Calculated properties

At the HSE level, a hydrogen interstitial defect complexed with calcium on the aluminum site ($\mathrm{H_{i}}$–$\mathrm{Ca_{Al}}$) in α-Al$_{2}$O$_{3}$ in R$\bar{3}$c (charge -1, spin 1/2, about C1 symmetry, nucleus: O with 4 Al at 1.86 to 1.98 Å and 1 H at 2.06 Å, 2.06 Å from the atom with the most spin, the lower in isotropic coupling's size of 2 such) (remark: this charge is never the stable one) shows a site-projected net spin of p character (PAW sphere) of 0.039 electrons.